Calculations on LuFeGa5 [P4/mmm] with DFT-PBEsol yield a lowest Γ-point phonon frequency excluding acoustic modes (imaginary reported as negative) of 92.56 1/cm.
With PET-OMAD-S (machine-learned potential), we obtain for Na2HCl [P4/mmm, No. 123] a lowest Γ-point phonon frequency excluding acoustic modes (imaginary reported as negative) of -73.24 1/cm.